{"formula": "Al4N3P", "sg": "Cm", "xc": "optB88-vdW", "hole eff. mass (directional harmonic avg.) [m0]": 0.429, "G_Hill [GPa]": 81.32, "VRH Young's modulus [GPa]": 204.7, "Poisson's ratio ν_H in the Hill approximation": 0.259, "empirical-model Hv [GPa]": 12.28}
{"formula": "ordered GeS0.5Se0.5", "sg": "Pm", "case": "+1% isotropic strain within the (001) plane", "xc": "r2SCAN+rVV10", "longest S bond length in the first coordination shell [Å]": 2.464, "ε_⊥ (normal to the (001) plane) [%]": -0.524}